When the gas-phase reaction SiCl3(hmds) → SiCl3 + hmds (hmds: bis(trimethylsilyl)amido) is calculated with a collision-limit estimate on ωB97M(2)//PBE0-D3(BJ) (remark: not checked against measurements), the log₁₀ of the upper-bound high-pressure-limit rate coefficient in s⁻¹ at 200 °C is -31.6, the log₁₀ of the upper-bound high-pressure-limit rate coefficient in s⁻¹ at 300 °C is -22.3 and the log₁₀ of the upper-bound high-pressure-limit rate coefficient in s⁻¹ at 400 °C is -15.9.

We ran a collision-limit estimate on CCSD(T)//PBE0-D3(BJ) on the gas-phase reaction Be(OEt)2 → Be(OEt) + OEt (remark: not checked against measurements) and found that its log₁₀ of the upper-bound high-pressure-limit rate coefficient in s⁻¹ at 200 °C is -37.5, its log₁₀ of the upper-bound high-pressure-limit rate coefficient in s⁻¹ at 300 °C is -27.5 and its log₁₀ of the upper-bound high-pressure-limit rate coefficient in s⁻¹ at 400 °C is -20.5.

When the gas-phase reaction P(OEt)3 → P(OEt)2 + OEt is calculated with a collision-limit estimate on r2SCAN-D4//PBE0-D3(BJ) (remark: not checked against measurements), the log₁₀ of the upper-bound high-pressure-limit rate coefficient in s⁻¹ at 200 °C is -18.5, the log₁₀ of the upper-bound high-pressure-limit rate coefficient in s⁻¹ at 300 °C is -11.6 and the log₁₀ of the upper-bound high-pressure-limit rate coefficient in s⁻¹ at 400 °C is -6.7.

When the gas-phase reaction Ga(SiCl3)Cl2 → GaCl2 + SiCl3 is calculated with a collision-limit estimate on r2SCAN-D4//PBE0-D3(BJ) (remark: not checked against measurements), the log₁₀ of the upper-bound high-pressure-limit rate coefficient in s⁻¹ at 200 °C is -9.3, the log₁₀ of the upper-bound high-pressure-limit rate coefficient in s⁻¹ at 300 °C is -4.4 and the log₁₀ of the upper-bound high-pressure-limit rate coefficient in s⁻¹ at 400 °C is -0.9.

When the gas-phase reaction PtCl → Pt + Cl is calculated with a collision-limit estimate on ωB97M(2)//PBE0-D3(BJ) (remark: not checked against measurements; spin-orbit coupling is treated only roughly; a ground state's spin is unsure; the program warned about an electronic state), the log₁₀ of the upper-bound high-pressure-limit rate coefficient in s⁻¹ at 200 °C is -17.3, the log₁₀ of the upper-bound high-pressure-limit rate coefficient in s⁻¹ at 300 °C is -11.6 and the log₁₀ of the upper-bound high-pressure-limit rate coefficient in s⁻¹ at 400 °C is -7.7.

We ran a collision-limit estimate on r2SCAN-D4//PBE0-D3(BJ) on the gas-phase reaction ZnBr → Zn + Br (remark: not checked against measurements) and found that its log₁₀ of the upper-bound high-pressure-limit rate coefficient in s⁻¹ at 200 °C is -6.4, its log₁₀ of the upper-bound high-pressure-limit rate coefficient in s⁻¹ at 300 °C is -2.8 and its log₁₀ of the upper-bound high-pressure-limit rate coefficient in s⁻¹ at 400 °C is -0.3.

We ran a collision-limit estimate on CCSD(T)//PBE0-D3(BJ) on the gas-phase reaction BMe2(tBu) → BMe2 + tBu (remark: not checked against measurements) and found that its log₁₀ of the upper-bound high-pressure-limit rate coefficient in s⁻¹ at 200 °C is -23.2, its log₁₀ of the upper-bound high-pressure-limit rate coefficient in s⁻¹ at 300 °C is -15.6 and its log₁₀ of the upper-bound high-pressure-limit rate coefficient in s⁻¹ at 400 °C is -10.3.

We ran a collision-limit estimate on PBE0-D3(BJ) on the gas-phase reaction GeF3 → GeF2 + F (remark: not checked against measurements) and found that its log₁₀ of the upper-bound high-pressure-limit rate coefficient in s⁻¹ at 200 °C is -14.2, its log₁₀ of the upper-bound high-pressure-limit rate coefficient in s⁻¹ at 300 °C is -8.8 and its log₁₀ of the upper-bound high-pressure-limit rate coefficient in s⁻¹ at 400 °C is -5.1.

When the gas-phase reaction B(CF3)Cl2 → B(CF3)Cl + Cl is calculated with a collision-limit estimate on r2SCAN-D4//PBE0-D3(BJ) (remark: not checked against measurements), the log₁₀ of the upper-bound high-pressure-limit rate coefficient in s⁻¹ at 200 °C is -37.7, the log₁₀ of the upper-bound high-pressure-limit rate coefficient in s⁻¹ at 300 °C is -28.1 and the log₁₀ of the upper-bound high-pressure-limit rate coefficient in s⁻¹ at 400 °C is -21.4.

When the gas-phase reaction TeCl(NH2) → TeCl + NH2 is calculated with a collision-limit estimate on r2SCAN-D4//PBE0-D3(BJ) (remark: not checked against measurements; spin-orbit coupling is treated only roughly), the log₁₀ of the upper-bound high-pressure-limit rate coefficient in s⁻¹ at 200 °C is -7.2, the log₁₀ of the upper-bound high-pressure-limit rate coefficient in s⁻¹ at 300 °C is -2.9 and the log₁₀ of the upper-bound high-pressure-limit rate coefficient in s⁻¹ at 400 °C is 0.1.

When the gas-phase reaction Ir(MeCp)(cod) → Ir(cod) + MeCp (cod: 1,5-cyclooctadiene) is calculated with a collision-limit estimate on ωB97M(2)//PBE0-D3(BJ) (remark: not checked against measurements; far from the other functionals), the log₁₀ of the upper-bound high-pressure-limit rate coefficient in s⁻¹ at 200 °C is -35.4, the log₁₀ of the upper-bound high-pressure-limit rate coefficient in s⁻¹ at 300 °C is -25.5 and the log₁₀ of the upper-bound high-pressure-limit rate coefficient in s⁻¹ at 400 °C is -18.6.

We ran a collision-limit estimate on CCSD(T)//PBE0-D3(BJ) on the gas-phase reaction InBr3(NH2Me) → InBr3 + MeNH2 (remark: not checked against measurements) and found that its log₁₀ of the upper-bound high-pressure-limit rate coefficient in s⁻¹ at 200 °C is 3.5, its log₁₀ of the upper-bound high-pressure-limit rate coefficient in s⁻¹ at 300 °C is 6.0 and its log₁₀ of the upper-bound high-pressure-limit rate coefficient in s⁻¹ at 400 °C is 7.8.

When the gas-phase reaction ScCp2(nPr) → ScCp2 + nPr is calculated with a collision-limit estimate on ωB97M-V//PBE0-D3(BJ) (remark: not checked against measurements), the log₁₀ of the upper-bound high-pressure-limit rate coefficient in s⁻¹ at 200 °C is -6.5, the log₁₀ of the upper-bound high-pressure-limit rate coefficient in s⁻¹ at 300 °C is -1.8 and the log₁₀ of the upper-bound high-pressure-limit rate coefficient in s⁻¹ at 400 °C is 1.5.

We ran a collision-limit estimate on CCSD(T)//PBE0-D3(BJ) on the gas-phase reaction GaCl3(NH2Me) → GaCl3 + MeNH2 (remark: not checked against measurements) and found that its log₁₀ of the upper-bound high-pressure-limit rate coefficient in s⁻¹ at 200 °C is 1.5, its log₁₀ of the upper-bound high-pressure-limit rate coefficient in s⁻¹ at 300 °C is 4.4 and its log₁₀ of the upper-bound high-pressure-limit rate coefficient in s⁻¹ at 400 °C is 6.4.

When the gas-phase reaction AlCp3 → AlCp2 + Cp is calculated with a collision-limit estimate on PBE0-D3(BJ) (remark: not checked against measurements), the log₁₀ of the upper-bound high-pressure-limit rate coefficient in s⁻¹ at 200 °C is -9.2, the log₁₀ of the upper-bound high-pressure-limit rate coefficient in s⁻¹ at 300 °C is -4.2 and the log₁₀ of the upper-bound high-pressure-limit rate coefficient in s⁻¹ at 400 °C is -0.7.

When the gas-phase reaction AlCl2(NEt2) → AlCl(NEt2) + Cl is calculated with a collision-limit estimate on CCSD(T)//PBE0-D3(BJ) (remark: not checked against measurements), the log₁₀ of the upper-bound high-pressure-limit rate coefficient in s⁻¹ at 200 °C is -37.1, the log₁₀ of the upper-bound high-pressure-limit rate coefficient in s⁻¹ at 300 °C is -27.6 and the log₁₀ of the upper-bound high-pressure-limit rate coefficient in s⁻¹ at 400 °C is -20.9.

We ran a collision-limit estimate on ωB97M-V//PBE0-D3(BJ) on the gas-phase reaction SiMe3(NMe2) → SiMe3 + NMe2 (remark: not checked against measurements) and found that its log₁₀ of the upper-bound high-pressure-limit rate coefficient in s⁻¹ at 200 °C is -24.9, its log₁₀ of the upper-bound high-pressure-limit rate coefficient in s⁻¹ at 300 °C is -17.2 and its log₁₀ of the upper-bound high-pressure-limit rate coefficient in s⁻¹ at 400 °C is -11.8.

We ran a collision-limit estimate on PBE0-D3(BJ) on the gas-phase reaction V(NtBu)(OiPr)3 → V(NtBu)(OiPr)2 + OiPr (remark: not checked against measurements) and found that its log₁₀ of the upper-bound high-pressure-limit rate coefficient in s⁻¹ at 200 °C is -16.6, its log₁₀ of the upper-bound high-pressure-limit rate coefficient in s⁻¹ at 300 °C is -10.0 and its log₁₀ of the upper-bound high-pressure-limit rate coefficient in s⁻¹ at 400 °C is -5.3.

When the gas-phase reaction BMe2(NHiPr) → BMe2 + NHiPr is calculated with a collision-limit estimate on PBE0-D3(BJ) (remark: not checked against measurements), the log₁₀ of the upper-bound high-pressure-limit rate coefficient in s⁻¹ at 200 °C is -38.0, the log₁₀ of the upper-bound high-pressure-limit rate coefficient in s⁻¹ at 300 °C is -27.7 and the log₁₀ of the upper-bound high-pressure-limit rate coefficient in s⁻¹ at 400 °C is -20.5.

We ran a collision-limit estimate on ωB97M(2)//PBE0-D3(BJ) on the gas-phase reaction GaBr3(py) → GaBr3 + pyridine (py: pyridine) (remark: not checked against measurements) and found that its log₁₀ of the upper-bound high-pressure-limit rate coefficient in s⁻¹ at 200 °C is 2.2, its log₁₀ of the upper-bound high-pressure-limit rate coefficient in s⁻¹ at 300 °C is 5.0 and its log₁₀ of the upper-bound high-pressure-limit rate coefficient in s⁻¹ at 400 °C is 6.9.

We ran a collision-limit estimate on CCSD(T)//PBE0-D3(BJ) on the gas-phase reaction Ta(NMe2)3 → Ta(NMe2)2 + NMe2 (remark: not checked against measurements) and found that its log₁₀ of the upper-bound high-pressure-limit rate coefficient in s⁻¹ at 200 °C is -20.9, its log₁₀ of the upper-bound high-pressure-limit rate coefficient in s⁻¹ at 300 °C is -13.8 and its log₁₀ of the upper-bound high-pressure-limit rate coefficient in s⁻¹ at 400 °C is -8.9.

When the gas-phase reaction ZnCl2(NHMe2) → ZnCl2 + HNMe2 is calculated with a collision-limit estimate on ωB97M(2)//PBE0-D3(BJ) (remark: not checked against measurements), the log₁₀ of the upper-bound high-pressure-limit rate coefficient in s⁻¹ at 200 °C is 5.5, the log₁₀ of the upper-bound high-pressure-limit rate coefficient in s⁻¹ at 300 °C is 7.5 and the log₁₀ of the upper-bound high-pressure-limit rate coefficient in s⁻¹ at 400 °C is 8.9.

We ran a collision-limit estimate on CCSD(T)//PBE0-D3(BJ) on the gas-phase reaction SiH2(NH2Me) → SiH2 + MeNH2 (remark: not checked against measurements) and found that its log₁₀ of the upper-bound high-pressure-limit rate coefficient in s⁻¹ at 200 °C is 3.6, its log₁₀ of the upper-bound high-pressure-limit rate coefficient in s⁻¹ at 300 °C is 6.0 and its log₁₀ of the upper-bound high-pressure-limit rate coefficient in s⁻¹ at 400 °C is 7.7.

When the gas-phase reaction AsMe2Et → AsMe2 + Et is calculated with a collision-limit estimate on ωB97M(2)//PBE0-D3(BJ) (remark: not checked against measurements), the log₁₀ of the upper-bound high-pressure-limit rate coefficient in s⁻¹ at 200 °C is -10.1, the log₁₀ of the upper-bound high-pressure-limit rate coefficient in s⁻¹ at 300 °C is -4.9 and the log₁₀ of the upper-bound high-pressure-limit rate coefficient in s⁻¹ at 400 °C is -1.3.